Calculated properties

compound, space group, system, theory, remark, result
the gas-phase addition RuOF4 + BH3 → RuH(BH2O)F4, -, -, ωB97X-V, "spin-contaminated; a species has a lower, rearranged form", B···H distance for the cleaved bond in the product 5.19 Å; residual B···H Mayer bond order in the product after cleavage of that bond 0.00; Ru-H distance in the product (new bond) 1.55 Å; Ru–H Mayer bond order in the product (new bond) 0.93; B-O distance in the product (new bond) 1.28 Å; B–O Mayer bond order in the product (new bond) 1.63
an adlayer of CHC on Al-terminated Al3Ti(110), -, 1.4 nm² cell, r²SCAN+rVV10//rev-vdW-DF2, not checked against measurements; the surface itself rearranges; lies above a mixture of thinner and denser layers in rev-vdW-DF2, "ΔE_f per adsorbate at 2.9 nm^-2 vs. CH4(g) and H2(g), mean 3.34 eV"
"4H-SiC(0001), with one H on each top Si atom", -, "O atom (in OH; bonded to H, and to Si of the surface; donating an H bond to O) of reacted H2O2 (split into OH (with H from the slab, on Si) and H2O (with no bond to the surface)), coverage 1.02 per nm²", r²SCAN on r²SCAN+rVV10 geometries, other products may be lower, "ground-state Bader charge of O -1.51 e; Bader charge on core-ionised O, counting the hole's positive charge -0.88 e; increase in the adsorbate's Bader electron population with the core hole (an overestimate of the charge transfer) 0.20"
the reaction Ru(chd)(CO)3* → Ru(CO)3* + chd* on Ru(0001) precovered with 7.5 O per nm², -, "1.59 nm² cell, chd: 1,3-cyclohexadiene", RPBE//rev-vdW-DF2, "only an estimate, as no saddle converged; the clean surface's value is doubtful", "change in transition-state energy from the clean surface, with both energies relative to the gas 0.74 eV"
gaseous SiH2(OtBu), -, name: (tert-butoxo)dihydridosilicon, ωB97M-V//ωB97X-D3(BJ), not checked against measurements, IE_v 7.60 eV; adiabatic ionization energy (AIE) 6.54 eV; electron affinity (vertical) 0.52 eV; electron affinity (adiabatic) 1.32 eV; vertical photodetachment energy of the anion 1.96 eV
quartz (SiO2), P3_221, "Cu dopant on a Si site (CuSi), charge -2, spin 1/2, about C2 symmetry, nucleus: Si with 4 O at 1.55 to 1.65 Å, 3.12 Å from the atom with the most spin, mean of 2 alike", r²SCAN on HSE06 geometries, -, N↑ − N↓ in the atom's Voronoi cell 0.003 electrons
c-Si, -, "substitutional B paired with substitutional Sn (BSi–SnSi), charge-state-specific ground-state geometry", DFT (r2SCAN), -, "lowest eigenvalue of the elastic dipole tensor in charge state -1, with the Fermi level at the VBM (positive for lattice expansion) -4.0 eV; middle eigenvalue of the elastic dipole tensor, charge state -1, E_F at the valence band maximum (positive for lattice expansion) -4.0 eV; highest principal component of the elastic dipole tensor, P_max (charge state -1, Fermi level at the valence band maximum, positive for expansion of the host) -2.5 eV"
WSi2, I4/mmm, "randomly placed C atoms on Si sites, 5.8 per 100 lattice sites, or 9% of the Si sites, atoms at rest, averaged over directions", PBEsol + Kubo-Greenwood, "not checked against measurements; over 15% unsure, as the sampled cells differ; the extrapolation to zero broadening is over 20% unsure; the host has few or slow carriers, so it may be off severalfold; many defects may have changed form on relaxing; some light atoms bonded to each other", ρ_res 77.8 micro-ohm cm; residual electrical resistivity normalized by defect concentration 13 μΩ cm per % of sites
"vacancy-compensated Gd-doped ZrO2 in the antipolar Pbca structure, 6.25% Gd on cation sites, 1.56% V_O on O sites", -, "polar-phase (111) in-plane lattice, ε_∥ = +1%, this phase in its lowest-energy epitaxial orientation, single quasirandom Zr30Gd2O63 supercell", DFT (r2SCAN), not checked against measurements, "energy difference from the polar Pca2_1 film, E − E_film(Pca2_1) -3.0 meV per formula unit"
clean (111) surface of copper, -, "reaction RuCp2 → C10H9Ru* + H* (by C-H scission; RuCp2 = bis(cyclopentadienyl)ruthenium) at a full inhibitor layer of butylphosphonic acid (bound by BuPO3H2 → PC4H10O3* + ½ H2; 5.4 per nm²), supercell area 1.48 nm², p_gas = 10 Pa", transition-state theory on optB88-vdW//r²SCAN+rVV10, "not checked against measurements; a surface atom is drawn up, over an unknown barrier; an inhibitor lifts off the surface, over an unknown barrier; from a constrained structure, not a true saddle; includes a rearrangement of the surface; the final products' energy is unknown; the inhibitors move aside, over an unknown barrier; with estimated vibrations", "log10 of the net rate per site in s⁻¹ at 150 °C, ignoring competing reactions -35.9; log10 of the net rate per site in s⁻¹ at 250 °C, ignoring competing reactions -29.0; log10 of the net rate per site in s⁻¹ at 350 °C, ignoring competing reactions -24.2"
β-Si3N4(0001) with 6.0 NH2 and 6.0 NH per nm², -, "C atom (in C4H12NSi; bonded to 3 H and C; one of 3 alike) of the adsorbed product of the step N-H* + SiH2(NHtBu)2 → N-SiH2(NHtBu)* + tBuNH2, coverage 0.67 per nm²", r²SCAN ΔSCF on r²SCAN+rVV10 geometries, "its lab check passed, but had no case like this; the product may have lower forms", "C 1s core ionization energy (relative to the vacuum level of the surface with no adsorbate, calibrated using one experimental peak) 289.31 eV"
perovskite BaSnO3, -, "(001) film at +2% biaxial strain, space group Fmmm, pseudocubic axes a ≤ b", DFT (PBEsol), not checked against measurements; its symmetry isn't settled, unit-cell edge length a 4.205 Å; b lattice parameter 4.205 Å; lattice parameter c 4.069 Å; V/f.u. 71.94 Å^3; average bond angle at the anions bridging octahedra 173.2 deg
amorphous In-Ga-Zn oxide (In:Ga:Zn = 2:2:1), -, "O atom (bonded to 3 Ga at 1.88 to 1.95 Å), defect-free, quenched sample 7", HSE06 on r²SCAN geometries, such values missed their lab check; a learned potential made the glass, ¹⁷O quadrupole coupling C_Q (eQV_zz/h) 6.41 MHz
perovskite LaScO3, -, "(001) film at +2% biaxial strain, space group P21/m, pseudocubic axes a ≤ b", DFT (LDA), not checked against measurements, unit-cell edge length a 4.073 Å; b lattice parameter 4.073 Å; lattice parameter c 3.937 Å; V/f.u. 65.29 Å^3; average bond angle at the anions bridging octahedra 148.0 deg; largest departure of a unit-cell angle from 90° 1.3 deg
TaB2, P6/mmm, H at a vacancy trap on the B sublattice, RPBE on rescaled r²SCAN geometries, "not checked against measurements; the real crystal is probably full of vacancies, unlike this ideal one", log₁₀ c_v for 50% H trapping at 100 °C (c_v in vacancies per host atom) -21.1; log₁₀ c_v for 50% H trapping at 400 °C (c_v in vacancies per host atom) -11.8; log₁₀ c_v for 50% H trapping at 800 °C (c_v in vacancies per host atom) -7.5
an isolated pair of neutral Be and K atoms, -, "lowest electronic state found, classical scattering by the repulsive part of the potential, K striking Be at rest, by laboratory energy", scalar-relativistic r²SCAN, not checked against measurements, stopping cross section due to elastic nuclear collisions at 534 eV 325 eV Å²; stopping cross section due to elastic nuclear collisions at 1602 eV 447 eV Å²; stopping cross section due to elastic nuclear collisions at 5338 eV 566 eV Å²; stopping cross section due to elastic nuclear collisions at 16015 eV 599 eV Å²